DFT results

Calculations on Zr2NbC2N (P-3m1) with PET-OMAD-S (machine-learned potential) yield an incompressibility of 242 GPa.
With PET-OMat-S (machine-learned potential), we obtain for Co2Cu2Al (I4/mmm, #139) an incompressibility of 159 GPa.